{"formula": "tetragonal Sr₄Ag₂N", "sg": "I4/mmm, tetragonal", "xc": "r²SCAN", "bulk modulus B_0 [GPa]": 33}
{"formula": "tetragonal Ca₂Pt₄AuGe₃", "sg": "P4̄m2, tetragonal", "xc": "r²SCAN", "Pt 5d orbital occupancy per atom": 9.1, "platinum 5d band centre (filled states only, Fermi level at zero) [eV]": -3.73, "Au 5d orbital occupancy per atom": 9.7, "gold 5d band centre (filled states only, Fermi level at zero) [eV]": -4.69, "Ge 4s orbital occupancy per atom": 1.6, "germanium 4s band centre (filled states only, Fermi level at zero) [eV]": -9.23}
{"formula": "orthorhombic K₃Pd₂O₄", "sg": "Cmcm, orthorhombic", "xc": "HSE06", "computed VBM–CBM gap [eV]": 0.69}
{"formula": "orthorhombic SrGd₂O₄", "sg": "Pnma, orthorhombic", "xc": "r²SCAN shifted to the HSE06 gap", "static index of refraction (electronic only)": 1.97, "electronic part of the relative permittivity (ε_el)": 3.89, "RI at 589 nm": 2.01, "static electronic birefringence": 0.039, "589 nm birefringence": 0.042, "reciprocal dispersive power": 40}